DFT results

DD-PBE0 predicts that a water molecule added to amorphous indium–zinc oxide (In:Zn = 2:1), either intact or as two hydroxyl groups (remark: a learned potential made the glass; not checked against measurements, and a related check on crystals missed) has a σ(E_2OH − E_molecular) at sites beside voids of 0.39 eV.